[r2SCAN] Pd₅La₃ in P6̄2m, no. 189: unscreened plasma energy of free electrons = 2.56 eV, least unscreened plasma energy over polarisations = 2.50 eV, lowest plasmon = 10.40 eV, sunlight absorbed by an opaque piece = 49 %, daylight through a 10 nm film = 29 %, width of hyperbolic range = 0.00 eV
[r²SCAN shifted to the HSE06 gap] weberite GaCuNa₂F₇: onset of direct absorption at 1 per μm = 4.77 eV, calculated onset above band gap = 0.11 eV, onset of direct absorption at 10 per μm = 6.27 eV, direct absorption at 589 nm = 0.00 per μm, efficiency of an ideal solar cell 0.5 μm thick by direct absorption = 0.0 %
[r2SCAN] scheelite-type AgIO₄: nearest neighbours (I–O) = 1.79 Å, nearest neighbours (Ag–O) = 2.54 Å
[r2SCAN] MnScInS4 in Imma: energy of formation = -1.4 eV per atom
[r²SCAN+U] CrSO₄F in P1̄, no. 2: mean Bader charge (Cr) = 2.05 e, mean Bader charge (S) = 4.13 e, mean Bader charge (O) = -1.37 e, mean Bader charge (F) = -0.70 e
[r2SCAN] RhFeSrSi₂ in I4̄m2, no. 119: volume = 18 Å³ per atom
[r2SCAN] Cu₂Y₂O₂TeSe in P4mm, no. 99: hole mass (in the ab plane) = 0.44 m_e, hole mass (along c) = 3.0 m_e
[HSE06] AgIrF6 in R-3: sizes of the largest moments within atomic spheres (Ir) = 0.92 μB, sizes of the largest moments within atomic spheres (F) = 0.13 μB
[r2SCAN] Ba₂NH in R3̄m, no. 166: gap slope with pressure = -68.6 meV/GPa, calculated gap slope with log volume = 2.40 eV, calculated least direct gap slope with log volume = 1.39 eV, hydrostatic bulk modulus = 35.0 GPa
[r2SCAN] Pu₂CrNaN₄ in Cmcm, no. 63: calculated whole band gap of the insulating spin = 2.06 eV
[HSE06] NaSbS₂O₈ in C2/m, no. 12: calculated band gap = 4.8 eV
[r2SCAN] ZnS in P3m1, no. 156: elastic constant (C11) = 133 GPa, elastic constant (C12) = 57.0 GPa, elastic constant (C13) = 45.2 GPa, elastic constant (C33) = 146 GPa, elastic constant (C44) = 30.9 GPa, elastic constant (C14) = -10.0 GPa
[r2SCAN] Mn₃Hf₃Ge₂Si in P6̄2m, no. 189: quadrupole coupling size (Mn) = 9.45 MHz, highest NQR line (Mn) = 2.83 MHz, field gradient Vzz (Ge) = -3.32 ×10²¹ V/m², field gradient's asymmetry (Ge) = 0.00, quadrupole coupling size (Ge) = 15.7 MHz, highest NQR line (Ge) = 2.62 MHz
[r2SCAN] Zr5PdSb3 in P63/mcm: electrons per atom (filled shells, Sb 5p) = 3.6, band centre from the Fermi level (filled shells, Sb 5p) = -3.67 eV
[r2SCAN] Hf₃Li₁₄Rb₂O₁₄ in Immm, no. 71: cohesive energy with spin-orbit coupling = 4.98 eV/atom
[r2SCAN] RhCa₃Ba in P6₃/mmc, no. 194: resistivity times mean free path along worst axis = 63.2 ×10⁻¹⁶ Ω m², spin polarisation of current = -20 %
[r2SCAN] La3Al2Sn2 in Immm: volume = 29 Å³ per atom
[r²SCAN+rVV10] C₁₁H₁₃BrN₂O₂S₂ in P1̄, no. 2: volume = 11 Å³ per atom
[r2SCAN] Zr3Cu2Zn3 in P-62m: mean Bader basin volume (Zr) = 15.4 Å³, mean Bader basin volume (Cu) = 17.3 Å³, mean Bader basin volume (Zn) = 18.9 Å³
[r2SCAN] Zn₉Ir₂Ca₃ in Immm, no. 71: absorption of a small sphere in water (400 to 700 nm) = 23 μm²/μm³, absorption of a small sphere in water (700 to 1350 nm) = 4.4 μm²/μm³
[r2SCAN] Fe3Zn4 in P63/m: net moment = 1.1 μB per atom
[r2SCAN] DyHg2 in P6/mmm: wavelength (dip in reflectance) = 430 nm, reflectance (dip in reflectance) = 45 %
[r²SCAN+rVV10] C₁₂H₁₁NO₄ in P1̄, no. 2: electron mass (at 4° from [1−10]) = 3.4 m_e, electron mass (at 10° from [110]) = 9.7 m_e, electron mass (at 6° from the normal to the ab plane) = 14 m_e
[r²SCAN+rVV10] Y5PSe5 in C2/m: width of hyperbolic range = 0.00 eV, mean interband ε2 from 800 to 2500 nm = 3.8